Task: estimate the LDA result for tetragonal NpPd2Ge2 [#139].
Answer: magnetic moment 0.8 μB/atom

Task: estimate the PBEsol result for monoclinic Mn3FeB3C [#6].
Answer: magnetic moment 0.8 μB/atom

Q: What does LDA+U give for the (0001) face of hexagonal plutonium trichloride [#176] (8.3 Å film)?
A: The magnetic moment is 1.2 μB/atom.

Q: What does r2SCAN+rVV10 give for the (100) surface of FeCoPtNi [I-4m2] (3.7 Å film)?
A: The magnetic moment is 1.7 μB/atom.

Task: estimate the SCAN+rVV10 result for monoclinic Ga2V2O7 [#12].
Answer: magnetic moment 0.2 μB/atom

Q: What does r²SCAN give for the (001) face of monoclinic MnSbTe [#14] (11.8 Å film)?
A: The magnetic moment is 0.8 μB/atom.

Q: What does HISS give for a thin (10-10)-oriented layer of Nb4V2C3 (about 9 Å thick ({11-20} on the underlying hexagonal axes), with W for the outermost Nb)?
A: The magnetic moment is 0.2 μB/atom.

Q: What does SOGGA give for the (100) face of tetragonal BaMnRhP2 [#119] (7.8 Å film)?
A: The magnetic moment is 0.4 μB/atom.